Computed values

Task: estimate the r²SCAN result for an O atom (bonded to 2 In and 2 Ga at 1.85 to 2.44 Å) in non-crystalline In-Ga oxide of metal composition In:Ga = 3:1 (quenched sample no. 8, free of defects) (remark: such values missed their lab check; a learned potential made the glass).
Answer: ¹⁷O quadrupole coupling C_Q (eQV_zz/h) 2.84 MHz and asymmetry η_Q of the quadrupole coupling tensor 0.75

Task: estimate the LAK on r²SCAN geometries result for an O atom (bonded to 3 Ga; 2.73 Å from the defect) at an O vacancy (charge +2; the missing O was bonded to 1 In and 2 Ga; nearest metals Ga at 2.0 Å, In at 2.0 Å, Ga at 3.0 Å, Ga at 3.1 Å and Ga at 3.5 Å) in amorphous InGaZnO_x (In/Ga/Zn molar ratio 2/3/1) (remark: such values missed their lab check; a learned potential made the glass; the sign means little, as η is near 1).
Answer: ¹⁷O quadrupole coupling C_Q (eQV_zz/h) 2.56 MHz

Q: What does r²SCAN give for an O atom (bonded to 3 In and 1 Ga at 1.86 to 2.41 Å) in amorphous In-Ga oxide (In:Ga = 2:1) (defect-free, quenched sample 4) (remark: such values missed their lab check; a learned potential made the glass)?
A: The ¹⁷O quadrupole coupling C_Q (eQV_zz/h) is 2.99 MHz and the asymmetry η_Q of the quadrupole coupling tensor is 0.46.

Task: estimate the r²SCAN result for an O atom (neighbours Ga at 1.91 Å (which has 5 O), In at 2.06 Å (6 O), In at 2.18 Å (6 O), In at 2.32 Å (6 O); 2.36 Å from the defect) at an O vacancy (charge +2; the missing O was bonded to 3 In and 1 Zn; nearest metals In at 2.3 Å, In at 2.3 Å, Zn at 2.5 Å, In at 2.5 Å and Ga at 3.4 Å) in amorphous InGaZnO_x (In/Ga/Zn molar ratio 3/2/1) (remark: such values missed their lab check; a learned potential made the glass; includes a lasting rearrangement of the glass).
Answer: ¹⁷O quadrupole coupling C_Q (eQV_zz/h) 1.52 MHz and asymmetry η_Q of the quadrupole coupling tensor 0.26